DFT results

According to LDA, SrPdSb (#187) (+1% uniaxial strain along [1-100]) has a density of states within about 0.2 eV of the Fermi level of 0.503 states/eV per atom, a mean Fermi velocity of 5.846 10⁵ m/s, an energy relative to the unstrained cell of 0.820 meV/atom and a uniaxial stress, positive in tension of 0.994 GPa.
At the r2SCAN level, Ni3In2Sn (#191) shows a density of states within about 0.2 eV of the Fermi level of 0.522 states/eV per atom.
According to LDA+SOC, AuSn2 (R-3m) (+2.25% shear strain between [11-20] and [0001]) has a density of states within about 0.2 eV of the Fermi level of 0.501 states/eV per atom and a mean Fermi velocity of 8.981 10⁵ m/s.
According to WC, Al2GaB6 (#166) has a density of states within about 0.2 eV of the Fermi level of 0.129 states/eV per atom.
At the HISS level, Li2PdIn (#216) shows a density of states within about 0.2 eV of the Fermi level of 0.306 states/eV per atom and a mean Fermi velocity of 10.99 10⁵ m/s.
At the PBEsol level, In2Al3N4Sb (#160) shows a density of states within about 0.2 eV of the Fermi level of 0.112 states/eV per atom.
According to r2SCAN+SOC, LaY3Sb2Se2 (#6) has a density of states within about 0.2 eV of the Fermi level of 0.400 states/eV per atom.
At the HSE06 level, tricopper silicide (#221) shows a density of states within about 0.2 eV of the Fermi level of 0.226 states/eV per atom and a mean Fermi velocity of 12.46 10⁵ m/s.
According to r2SCAN+SOC, ordered Ta0.8Nb0.2N (#187) has a density of states within about 0.2 eV of the Fermi level of 0.028 states/eV per atom.
At the SOGGA level, Mg7In (#225) shows a density of states within about 0.2 eV of the Fermi level of 0.424 states/eV per atom, a shear modulus (Hill average) of 23.25 GPa, a Young's modulus (Hill average) of 58.53 GPa, an elastic constant C11 of 61.92 GPa, an elastic constant C12 of 29.61 GPa and an elastic constant C44 of 29.69 GPa.
According to r2SCAN+SOC, Ag3BiS2Te2 (#5) has a density of states within about 0.2 eV of the Fermi level of 0.469 states/eV per atom.
At the vdW-DF3-opt1 level, Pt2Cu2AsPS4 (#8) (at 12 GPa) shows a density of states within about 0.2 eV of the Fermi level of 0.058 states/eV per atom.
At the HSE06 level, Ca2PtGaO6 (R-3) (at 16 GPa) shows a density of states within about 0.2 eV of the Fermi level of 0.262 states/eV per atom.
According to optPBE-vdW, Zr3Mo3C4 (C2) has a density of states within about 0.2 eV of the Fermi level of 0.557 states/eV per atom.
According to r2SCAN, V2MoTe6 (#12) (remark: doubtful) has a density of states within about 0.2 eV of the Fermi level of 0.332 states/eV per atom.
At the r2SCAN level, GaAl3N3As (#8) (at 2 GPa) shows a density of states within about 0.2 eV of the Fermi level of 0.068 states/eV per atom.
According to HSE06, Y2IrIn (P4/mmm) has a density of states within about 0.2 eV of the Fermi level of 0.609 states/eV per atom.
According to LDA, NbWAl (#74) has a density of states within about 0.2 eV of the Fermi level of 0.658 states/eV per atom.
According to optPBE-vdW, CaPd3B (P4mm) has a density of states within about 0.2 eV of the Fermi level of 0.370 states/eV per atom.
According to r2SCAN, ordered In0.5Al0.5Ge (#123) (on the lattice of InAlSn2) has a density of states within about 0.2 eV of the Fermi level of 0.419 states/eV per atom and a mean Fermi velocity of 9.634 10⁵ m/s.
At the LAK level, Ta4WCr (P4/mmm) shows a density of states within about 0.2 eV of the Fermi level of 1.000 states/eV per atom.
According to HSE06, In2SnSTe2 (#156) (on the lattice of In2GeSTe2) has a density of states within about 0.2 eV of the Fermi level of 0.248 states/eV per atom.
According to SCAN, Hf3NbC4 (#123) (on the lattice of Hf3ZrC4) has a density of states within about 0.2 eV of the Fermi level of 0.209 states/eV per atom.
According to SCAN, CaMgPd6 (#123) has a density of states within about 0.2 eV of the Fermi level of 0.846 states/eV per atom.